- CdZn5S6 (Cm): HSE12 calculated widest gap near the Fermi level 3.457 eV, calculated gap between filled and empty levels 3.457 eV
- Hf11TiN16 (Pm): HISS+SOC (remark: doubtful: it includes the strain energy of another functional's geometry) energy of mixing from Hf3N4 and Ti3N4 in the Pnma structure 3.826 meV/atom